Task: estimate the MS2 result for W2Pt2AlCu (space group P4mm) (1 + 1 superlattice).
Answer: calculated energy band gap 0.0 eV

Task: estimate the HSE06 result for Nb2GaScO8 (space group P2) (1:1 superlattice).
Answer: calculated energy band gap 4.7 eV